Computed values

At the r2SCAN level, intermetallic Zr2NiAl3 [No. 194] shows a d ln μ/d ln V of the magnetic moment μ of 1.31 and a bulk modulus (K) of 129 GPa. According to r2SCAN+U, silver cobalt fluoride (AgCo2F6) [No. 2] has an elastic stiffness C24 of -7.0 GPa, an elastic stiffness C25 of 3.3 GPa, an elastic stiffness C26 of 5.1 GPa, an elastic stiffness C34 of -2.7 GPa, an elastic stiffness C35 of 6.4 GPa and an elastic stiffness C36 of 0.2 GPa.